Calculated properties

Formula  System  Theory  Remark  Shortest distance from the molecule's Cl to the surface's Ti [Å]  Height of the precursor's Mo above the undisturbed layer's top heavy atom [Å]  Net Bader charge of the adsorbed molecule [e]
clean TiN(100) surface  MoO2Cl2 adsorbed on a full inhibitor layer of 2,2,6,6-tetramethyl-3,5-heptanedione (enol) (bound by Hthd → C11H19O2* + ½ H2; 1.7 per nm²), in-plane cell area 1.78 nm²  r2SCAN+rVV10  it binds more strongly between the inhibitors; its electronic state is in doubt; the adsorbed precursor is ionized, so this holds only at about one per cell  3.11  -0.2  -0.89